First-principles data

Calculations on C_Si–Ga_Si in 4H-CSi (4H polytype, charge 0, Cs symmetry, local vibrational mode: the highest of 3, mostly of atoms other than the defect's C, in a phonon gap) with r2SCAN (remark: its lab check passed, but had no case like this) yield a harmonic isotope shift ν(¹³C) − ν(¹²C) for substitution of the defect C atom of -1.9 cm⁻¹. With r2SCAN, we obtain for B_Ga–Li_i in GaN (charge +1, Cs symmetry, local vibrational mode: the 9th highest of 9, in a phonon gap) (remark: its lab check passed, but had no case like this) a harmonic isotope shift for ⁷Li → ⁶Li substitution at the defect Li site of 2.9 cm⁻¹ and a ¹¹B→¹⁰B isotope shift of the harmonic frequency for the defect's B atom of 2.6 cm⁻¹.